Simulation summary

Task: estimate the PBEsol result for the band of the Si-O stretch of OH bonded to Si (mixed with the motion of the slab's own bonds; the higher in wavenumber of 2 such; 2 modes per cell) at the reacting site after the step O-Ru(C5H5)* + HCOOH → O-Ru(O2CH)* + CpH (earlier: RuCp2 binds at O-H and loses Cp as CpH) on hydroxylated α-cristobalite SiO<sub>2</sub>(101) (single silanols, 4.9 OH/nm²) (cell area 1.6 nm²) (remark: the product may have lower forms).
Answer: average bond length for the stretching mode 1.624 angstrom

Q: What does HSE06 give for a Ge dangling bond (backed by three O) with added O near the interface of GeO2 on Ge(001) (a-GeO<sub>2</sub> side of interface 2, d = 3.6 Å) (remark: one site in one model; the passivant also bonds to other atoms; its rebonding leaves an atom further out short of a bond)?
A: The total spin moment in charge state 0 is 1 μB, the O–Ge bond length, the shortest bond of the O atom, in charge state 0 is 1.750 angstrom, the q<sub>IAO</sub>(O), charge state 0 is -0.84 e and the largest Hirshfeld atomic magnetic moment, on Ge, in charge state 0 is 0.46 μB.

Q: What does DD-PBE0 on HSE06 geometries give for Be on Al's site next to Zn on Al's site in wurtzite AlN (P63mc) (charge -1, spin 1/2, about Cs symmetry)?
A: The summed spin population Σρ(Al) is 0.01 electrons, the summed spin population Σρ(Be) is -0.01 electrons, the summed spin population Σρ(N) is 0.95 electrons and the summed spin population Σρ(Zn) is 0.05 electrons.

Task: estimate the CCSD(T) with measured sublimation enthalpies and rev-vdW-DF2's formation energy of the solid result for the reaction ScCp3(g) + 3/2 [AlI3]2(g) + 6 H2(g) → Al3Sc(s) + 3 CpH(g) + 9 HI(g).
Answer: heat of reaction at 298 K (ΔH) 11.86 eV

Task: estimate the finite-field PBEsol result for those unreacted O-H bonds that were held in place (3 per cell) around the step O-H* + MoO2Cl2 → O-MoO2Cl* + HCl on hydroxylated monoclinic HfO<sub>2</sub>(-111) with terminal and bridging OH densities of 2.3 and 2.3 nm⁻² respectively (cell area 1.3 nm²) (remark: not checked against measurements; the product may have lower forms; each bond is taken as a local mode).
Answer: total infrared stretching intensity after the reaction step, polarised perpendicular to the surface 48 km/mol

Task: estimate the r2SCAN result for interstitial H near the interface of Al2O3 on Ge(001) (0.9 Å into the amorphous Al2O3 from interface 1, the upper (001) face of Ge against Al2O3, bonded to 1 O at charge +1, bonded to 1 O at charge -1, Fermi level at the VBM of Ge, against H2 molecules) (remark: one site in one model; includes a wider rearrangement of the stack; the H stays a proton, with its electrons on the stack's own atoms; not checked against measurements).
Answer: ΔE<sub>f</sub>, charge state 0 -0.07 eV and ΔE<sub>f</sub>, charge state -1 -0.09 eV

Task: estimate the HSE06 ΔSCF on r²SCAN+rVV10 geometries result for a surface O atom (bonded to 4 La; 1.1 Å below the adsorbate-free surface's top heavy atom) beside reacted EtSH (split into C2H5S (on La) and H (on O)) on adsorbate-free hexagonal La<sub>2</sub>O<sub>3</sub>(0001) (areal coverage of 0.83 per square nanometer) (remark: its lab check passed, but had no case like this; the substrate's O line converged slowly; other products may be lower; a little less sure, as it converged slowly).
Answer: O 1s core-level shift with respect to the substrate line -0.28 eV

Task: estimate the r²SCAN+rVV10 result for anatase TiO<sub>2</sub>(101) fluorinated to 5.2 terminal and 5.2 bridging F per nm², following replacement of 0.9 O per nm² with 2 F apiece (1.16 nm² surface cell) (remark: a rebuilt layer, which a real surface needn't reach).
Answer: ⟨q<sub>Bader</sub>⟩, added F, CN_Ti = 1 -0.57 e and mean F-Ti bond distance for added F coordinated to 1 Ti 1.743 angstrom

Q: What does PBEsol on rescaled r²SCAN geometries give for Cl at a vacancy trap on the P sublattice of MoP (molybdenum phosphide) (P-6m2, No. 187) (Cl with 6 Mo and 2 P neighbors) (remark: not checked against measurements)?
A: The E<sub>b</sub> of interstitial Cl to the vacancy (no ZPE, E<sub>b</sub> > 0 for attraction) is 6.38 eV and the vacancy trap binding energy for the chlorine interstitial (attraction positive, r2SCAN ZPVE included) is 6.41 eV.

Task: estimate the HSE06-D3(BJ)//r²SCAN+rVV10 result for the ligand transfer Cl* + CF3COOH → CF3COO* + HCl, which hands CF3COO to a top Co atom (originally bonded to 5 Cl) on CoCl<sub>2</sub> (10-14) surface (1.49 nm² surface cell) (remark: not checked against measurements).
Answer: energy of adsorption before the reaction step (negative if bound) -0.78 eV, net reaction energy including product desorption, relative to the separated reactants 0.39 eV, ΔE<sub>rxn</sub> (separated reactants → adsorbed products, before desorption) 0.10 eV and E<sub>des</sub> of the gaseous product 0.30 eV

Task: estimate the HSE06 result for Sn<sub>S</sub> in zincblende zinc sulfide (chemical potentials referenced to the elemental phases) (remark: not checked against measurements).
Answer: formation energy (E<sub>F</sub> = E<sub>g</sub>/2) 5.19 eV, lowest-formation-energy charge state at midgap 0.00 e, ΔE<sub>f</sub>(q = +4) with the Fermi energy at the VBM 1.56 eV, ΔE<sub>f</sub>(q = +3) with the Fermi energy at the VBM 2.17 eV, ΔE<sub>f</sub>(q = +1) with the Fermi energy at the VBM 3.52 eV and ΔE<sub>f</sub>(q = 0) with the Fermi energy at the VBM 5.19 eV

Task: estimate the rev-vdW-DF2 result for decomposition of SiH<sub>3</sub>N(CH<sub>3</sub>)<sub>2</sub>* to N(CH<sub>3</sub>)<sub>2</sub>* + SiH<sub>3</sub>* on t-MoSi<sub>2</sub>(112) with Si termination and a precoverage of 8.1 CO/nm² (surface cell area 1.24 nm²) (remark: this method missed its lab check on clean surfaces' barriers; the layer has a lower arrangement that the search missed; the surface itself rearranges; counts from the reactant's rearranged layer; the top may be too high, as its layer is in a higher form than the reactant's; may include a further rebuilding of the surface; it binds differently on the clean surface).
Answer: transition-state destabilization relative to the clean surface, both energies referenced to the gas (positive = less stable) 2.76 eV

Q: What does PBEsol + Kubo-Greenwood give for randomly placed Sb atoms on Si sites in NiSi (Pnma) (12.0 per 100 lattice sites, or 24% of the Si sites, atoms at rest, averaged over directions) (remark: a cell changed shape, which a film might not allow)?
A: The ρ<sub>0</sub> is 50.7 uOhm cm and the specific residual resistivity of the defects ρ<sub>0</sub>/c is 4.2 μΩ cm per % of sites.

Q: What does DD-RSH-CAM give for Ir on Al's site in GaAl7N8 (Cm) (an ordered alloy, on the 4b site with 4 N neighbours at a mean 1.89 Å)?
A: The nearest-neighbour Ir–N distance, charge state +2 is 1.90 angstrom, the Δr(Ir) from the lattice site, q = +2 is 0.14 angstrom, the nearest-neighbour Ir–N distance, charge state +1 is 1.98 angstrom, the Δr(Ir) from the lattice site, q = +1 is 0.17 angstrom, the nearest-neighbour Ir–N distance, charge state 0 is 2.03 angstrom and the Δr(Ir) from the lattice site, q = 0 is 0.11 angstrom.

Q: What does rev-vdW-DF2 give for the H<sub>2</sub> adsorption complex on clean Ni(111) (coverage 1.20 × 10¹⁴ cm⁻², molecular state) (remark: the same calculation in r2SCAN+rVV10 missed its lab check; partly dissociated, with a bond stretched by over 18%; at best metastable, as a reacted form is lower in r2SCAN+rVV10)?
A: The E<sub>ad</sub> (negative values indicate attraction to the surface) is -0.26 eV.

Q: What does HSE06 on r²SCAN geometries give for a Ga atom (bonded to 6 O; to 5 O without the defect; 2.37 Å from the defect) at interstitial H (charge -1; as a hydroxyl; nearest metals Zn at 2.3 Å, Ga at 2.4 Å, Zn at 2.9 Å, Ga at 2.9 Å and Ga at 3.1 Å) in amorphous Ga-Zn oxide (Ga:Zn = 2:1) (remark: such values missed their lab check; a learned potential made the glass; metals trap two of the electrons; includes a lasting rearrangement of the glass)?
A: The ⁷¹Ga quadrupole coupling constant (C_Q) is -6.2 MHz.

Task: estimate the RPBE on rescaled rev-vdW-DF2 geometries result for one Pd atom filling a single Ti vacancy 3.1 Å beneath the Si/Ti-terminated (210) facet of TiSi (in the b < c < a setting) (remark: the same calculation in rev-vdW-DF2 missed its lab check on pure metals).
Answer: Pd_Ti defect formation energy with chemical potentials from solid Pd and solid Ti 1.51 eV and segregation energy E<sub>seg</sub> with respect to the same type of site at a depth of 5.1 Å (negative if this site is favoured) -0.14 eV

Q: What does r²SCAN + Landauer transport give for S solute at the Σ7(0001) twist GB in hcp Ru (substitutional at Ru site, 0.75 solute atoms/nm²) (remark: this method missed its lab check on pure metals' clean boundaries; may not be converged)?
A: The additional specific resistance due to the solute is 0.004 fΩ m², the specific resistance (resistance × area) is 0.631 fΩ m², the R̄ is 51.6 % and the area-normalized Landauer conductance is 0.8165 ×10¹⁵ S/m².

Q: What does r2SCAN give for an O atom (bonded to 2 Ga and 2 Zn; 3.82 Å from the defect) at interstitial H (charge +1; as a hydroxyl; nearest metals Ga at 2.3 Å, Zn at 2.3 Å, Ga at 2.7 Å, Ga at 3.0 Å and Ga at 3.6 Å) in non-crystalline Ga-Zn oxide of metal composition Ga:Zn = 5:1 (remark: not checked against measurements; a learned potential made the glass; without the cell's charged background, about 0.2 eV higher per unit of positive charge; with the core hole its sign may differ)?
A: The initial-state O 1s binding energy relative to the average for oxygen in the defect-free film is 0.31 eV and the initial-state O 1s core-level binding energy shift relative to the same atom in the defect-free structure is -0.14 eV.

Q: What does PBEsol ΔSCF on r²SCAN+rVV10 geometries give for a C atom (bonded to H and 2 C, and to 2 Mo of the surface; C-C 1.48 to 1.52 Å, C-surface Mo 2.24 to 2.61 Å) of intact adsorbed CoCp2 on adsorbate-free Mo(110) (areal coverage of 0.89 per square nanometer) (remark: its lab check passed, but had no case like this; partly dissociated, with a bond stretched by over 18%)?
A: The E<sub>B</sub>(C 1s) (E<sub>F</sub> = 0, calibrated to one experimental line) is 284.23 eV.

Task: estimate the LAK on r²SCAN geometries result for a Ga atom (bonded to 4 O; 2.34 Å from the defect) at interstitial H (charge +1; as a hydroxyl; nearest metals Ga at 2.3 Å, In at 2.8 Å, Ga at 3.0 Å, Zn at 3.1 Å and Ga at 3.2 Å) in amorphous In-Ga-Zn oxide (In:Ga:Zn = 1:4:1) (remark: such values missed their lab check; a learned potential made the glass; includes a lasting rearrangement of the glass).
Answer: ⁷¹Ga quadrupole coupling constant (C_Q) 18.1 MHz

Q: What does rev-vdW-DF2//r²SCAN+rVV10 give for the reaction InCH3(g) → InCH3* (adsorption of a growth species) on clean (110) surface of InAs (1.57 nm² surface cell) (remark: not checked against measurements)?
A: The energy of the adsorbed system relative to the separated surface and adsorbate is -1.52 eV.

Task: estimate the r2SCAN result for substitutional Zn on an Al site near the amorphous Al<sub>2</sub>O<sub>3</sub>/amorphous In<sub>3</sub>GaZn<sub>2</sub>O<sub>8</sub> interface (0.3 Å into the amorphous Al2O3 from interface 1, at a site bonded to 4 O, Fermi level at the VBM of amorphous In3GaZn2O8, against hcp Zn and fcc Al) (remark: one site in one model; not checked against measurements).
Answer: ΔE<sub>f</sub>, charge state 0 5.66 eV and ΔE<sub>f</sub>, charge state -1 5.92 eV

Task: estimate the PBEsol on rescaled r²SCAN geometries result for Br at a vacancy trap on the Ta sublattice of TaN (tantalum nitride) (P-6m2, No. 187) (remark: not checked against measurements; the small cell strains the interstitial, raising its energy).
Answer: log₁₀(N<sub>vac</sub>/N<sub>host</sub>) for a trapped Br fraction of 0.5 at T = 100 °C -104.6, log₁₀(N<sub>vac</sub>/N<sub>host</sub>) for a trapped Br fraction of 0.5 at T = 400 °C -58.2 and log₁₀(N<sub>vac</sub>/N<sub>host</sub>) for a trapped Br fraction of 0.5 at T = 800 °C -36.6